Simulation summary

amorphous InGaZnO4 with a surface OH density of 6.9 nm⁻², surface O atom (bonded to H and Ga, and to Si of the adsorbate; donating an H bond to O; 0.4 Å above the adsorbate-free surface's top heavy atom) beside intact adsorbed SiH2Cl2, adsorption density 0.86 nm⁻² by r2SCAN ΔSCF on r2SCAN+rVV10 geometries (remark: its lab check passed, but had no case like this; one small patch, and a learned potential made the glass; the surface is metastable, as it has a lower form; at best metastable, as a reacted form is lower) => O 1s binding energy (referenced to the vacuum level of the adsorbate-free surface, calibrated to one measured line) 537.56 eV, O 1s chemical shift referenced to the substrate's own O 1s line 3.02 eV, initial-state component of the O 1s binding energy shift with respect to the substrate line 1.72 eV, O 1s core-level shift from the substrate line (final-state part only) 1.30 eV
gas-phase dissociative electron attachment e⁻ + GaMe2(NH3) → GaMe(NH3) + CH3⁻ by ωB97M-V//ωB97X-D3(BJ) (remark: not checked against measurements) => thermodynamic threshold energy at 0 K 1.55 eV
the hcp Ru(0001) / 4 atomic planes of CsCl-type RuAl(110) / hcp Ru(0001) junction, listed from the bottom up, matched at 15:8:15 surface cells, strained by up to 2.6%, close-packed rows parallel by LAK + Landauer transport (remark: the same calculation in r2SCAN missed its lab check on sharp joins of pure metals; an idealized interface) => specific resistance (resistance × area) 2.30 fΩ m², average reflection probability R 79.3 %, Landauer conductance divided by cross-sectional area 0.3457 ×10¹⁵ S/m²
Si–Si bond scission by OH⁻ in water for the silicon model cluster SiH2F–SiH3, with 3 extra explicit water molecules and 1 M etchant, via an associative route other than the lowest route identified by ωB97M-V/SMD//B3LYP-D4 (remark: this method missed its lab check; rough, as a constrained structure stands in for a saddle) => effective activation Gibbs energy at 25 °C (maximum rise above the lowest preceding minimum, reactants included) 36.1 kJ mol⁻¹
OH-terminated amorphous SiO2 (4.1 OH nm⁻²), MoCl5 adsorbed on a full inhibitor layer of 1,3-dimethylimidazol-2-ylidene (bound by IMe + H* → C5H9N2*; 0.7 per nm²), in-plane cell area 1.45 nm² by transition-state theory on HSE06-D3(BJ)//r2SCAN+rVV10 (remark: not checked against measurements; one patch of a glass that a learned potential made; the slab has a lower form; with estimated vibrations) => Arrhenius activation energy for molecular desorption (400 °C) 2.28 eV, lg(k_des/s⁻¹), molecular desorption, T = 250 °C -4.3, lg(k_des/s⁻¹), molecular desorption, T = 400 °C 0.7, lg(k_des/s⁻¹), molecular desorption, T = 550 °C 3.7
bare Ru(0001) substrate, ordered monolayer of the amine C12H27N (R-NH2 → RNH2*, R = dodecyl), coverage 5.29 molecules nm⁻², 1 per surface cell by optB88-vdW on rev-vdW-DF2 geometries (remark: not checked against measurements; noisy by about 0.05 eV) => work function Φ of the uncoated substrate 5.31 eV
N on O's site in amorphous In-Ga-Zn oxide (In:Ga:Zn = 5:1:3), at an O site originally bonded to Zn at 2.10 Å, In at 2.10 Å, In at 2.12 Å, In at 2.33 Å, Fermi level at the conduction band minimum, against ½N2 and ½O2 by HISS (remark: a learned potential made the glass; not checked against measurements, and a related check on crystals missed; one site in one model) => E_f (q = +1) 6.70 eV, E_f (q = -1) 3.86 eV
decomposition of adsorbed SiH2CH3 to adsorbed CH3 and adsorbed SiH2 on the Mo(110) surface by r2SCAN+rVV10//rev-vdW-DF2 (remark: not checked against measurements) => ΔE_rxn (species adsorbed separately) -0.08 eV
amorphous In-Ga-Zn-O (In:Ga:Zn = 10:1:1), O atom (bonded to 2 In and 2 Zn; 3.97 Å from the defect) at an O vacancy (charge +2; the missing O was bonded to 2 In and 1 Ga; nearest metals In at 2.0 Å, In at 2.2 Å, Ga at 2.3 Å, In at 3.6 Å and Zn at 3.8 Å) by r²SCAN (remark: such values missed their lab check; a learned potential made the glass; includes a lasting rearrangement of the glass) => ¹⁷O quadrupolar coupling constant C_Q 2.33 MHz, EFG tensor asymmetry 0.42
initially bare Ag(111), after adsorbing 6.9 Cl per nm², reaction HCl(g) → Cl(surface) + 1/2 H2(g), 0.86 nm² cell by rev-vdW-DF2//r2SCAN+rVV10 (remark: r2SCAN+rVV10 missed its lab check) => coverage-averaged reaction energy, 0 → this coverage -0.64 eV
Al(CH3CH(CH2)CH3)2F* → Al(CH3CH(CH2)CH3)2* + F* on the Al-terminated γ-TiAl(110) surface by r2SCAN+rVV10//rev-vdW-DF2 (remark: the same calculation in rev-vdW-DF2 missed its lab check; the slab's lower magnetic state isn't used) => forward barrier Ea,fwd, referenced to the adsorbed reactant 0.70 eV, TS energy vs. gas-phase reactant -1.23 eV
indium zinc oxide (amorphous, 1 In per 1 Zn), metal atom (of those within 4 Å) whose 1s level changes most at an O vacancy (charge +2) by LAK ΔSCF on r2SCAN geometries (remark: not checked against measurements; a learned potential made the glass; without the cell's charged background, about 0.2 eV higher per unit of positive charge; some sites include a lasting rearrangement of the glass) => avg. ΔBE(Zn 2p) (9 Zn sites, vs. mean Zn BE of the defect-free film) 0.47 eV, lowest Zn 2p chemical shift from the mean zinc binding energy in the defect-free film (9 sites where the atom is zinc) -0.06 eV, Zn 2p binding energy minus its mean over Zn atoms in the defect-free film, highest of 9 sites where the atom in question is Zn 0.91 eV, mean Zn 2p binding energy of the 3 sites bound to 3 O minus that of all Zn atoms in the defect-free film 0.73 eV, mean Zn 2p binding energy of the 6 sites bound to 4 O minus that of all Zn atoms in the defect-free film 0.34 eV